{"formula": "orthorhombic Mn1 Mo1 Ti1", "sg": "Imma, orthorhombic", "xc": "PBEsol", "net spin moment [μ_B/atom]": 0.11}
{"formula": "tetragonal Ag2 Au1 Mn1 S4", "sg": "I4̄2m, tetragonal", "case": "under biaxial strain of -0.5% in the (001) plane", "xc": "r²SCAN+rVV10", "net spin moment [μ_B/atom]": 0.27}
{"formula": "rhombohedral Mg1 Mn2 O7 Zn4", "sg": "R3m, rhombohedral", "xc": "HSE03", "remark": "not the ground state", "net spin moment [μ_B/atom]": 0.71}
{"formula": "CrMn2Ni", "sg": "P4/mmm", "case": "+0.75% uniaxial strain along [100]", "xc": "optB88-vdW", "remark": "doubtful", "net spin moment [μ_B/atom]": 1.18}
{"formula": "L12 Ni3Co", "sg": "Pm-3m", "case": "+2.4% biaxial strain in the (001) plane", "xc": "r2SCAN", "remark": "doubtful: the cells may be in different spin or electronic states, so their differences needn't come from the stated change", "net spin moment [μ_B/atom]": 1.05, "experiment": "unstrained Co0.25Ni0.75 (alloy, fcc, Fm-3m): saturation moment per atom 0.876 μB (298 K)"}
{"formula": "tetragonal Co1 Cu2 N1 Pd1", "sg": "P4/mmm, tetragonal", "case": "-4.5% biaxial strain in (001), no Poisson relaxation", "xc": "r2SCAN", "net spin moment [μ_B/atom]": 0.36}
{"formula": "tetragonal O6 Ru1 Sr2 Ti1", "sg": "I4/m, tetragonal", "case": "under 10 GPa pressure", "xc": "PBEsol", "net spin moment [μ_B/atom]": 0.19}
{"formula": "cubic Ba2 Fe1 Hf1 O6", "sg": "Fm3̄m, cubic", "xc": "LDA", "net spin moment [μ_B/atom]": 0.35}
{"formula": "tetragonal Al2 Fe1 Ir2 Pd1 Ti2", "sg": "P4̄m2, tetragonal", "case": "under biaxial strain of -2% in the (001) plane", "xc": "PBEsol", "net spin moment [μ_B/atom]": 0.05}
{"formula": "MgMn2Au2Sn", "sg": "Imm2", "xc": "r2SCAN", "remark": "not the ground state", "net spin moment [μ_B/atom]": 1.42}
{"formula": "cubic Al1 Co1 Pt1 Zr1", "sg": "F4̄3m, cubic", "xc": "PBEsol", "remark": "not the ground state", "net spin moment [μ_B/atom]": 0.35}
{"formula": "tetragonal Cu2 Mn1 Se4 Si1", "sg": "I4̄2m, tetragonal", "case": "under biaxial strain of +1.6% in the (001) plane", "xc": "r2SCAN", "net spin moment [μ_B/atom]": 0.62}
{"formula": "MnCo", "sg": "Pm-3m", "case": "+3.6% biaxial strain in the (110) plane, other dimensions held", "xc": "HSE06", "net spin moment [μ_B/atom]": 2.90}
{"formula": "rhombohedral Au1 Cr1 S2", "sg": "R3̄m, rhombohedral", "case": "under biaxial strain of -1% in the (101̄0) plane", "xc": "r²SCAN50", "net spin moment [μ_B/atom]": 0.00}
{"formula": "cubic Fe2 W1", "sg": "Fd3̄m, cubic", "xc": "r2SCAN", "net spin moment [μ_B/atom]": 1.65}
{"formula": "cubic Co3 Ge1", "sg": "Pm3̄m, cubic", "xc": "BLYP", "net spin moment [μ_B/atom]": 0.78}